DFT results

- trigonal B1 Ga1 N2 (space group P3m1): GW (G0W0 from PBE) calculated energy gap 2.2 eV
- monoclinic Ge1 N8 Si2 Sn3 (space group C2), uniaxially strained by +1.6% along [010], zero transverse strain: WC calculated energy gap 0.7 eV
- trigonal Mo2 S1 Te3 (space group P-3m1), (0001) biaxial strain, ε = -1.5%: DFT-r2SCAN (remark: doubtful: so small a gap may close between the k-points) calculated energy gap 0.0 eV
- hexagonal indium scandium oxide InScO3 (space group P63/mmc), at the lattice parameters of InGaO3: DFT (LDA) calculated energy gap 2.9 eV
- yttrium orthoaluminate perovskite, +2% uniaxial strain parallel to [001]: DFT-PBEsol calculated energy gap 5.5 eV
- rhombohedral scandium aluminum nitride ScAlN2 (space group R-3m): DFT-r2SCAN calculated energy gap 0.9 eV
- CuGaAl (space group F-43m): DFT-PBE calculated energy gap 0.0 eV
- trigonal Al4 S1 Se2 Te1 (space group P3m1): PBEsol+D3(BJ) calculated energy gap 0.5 eV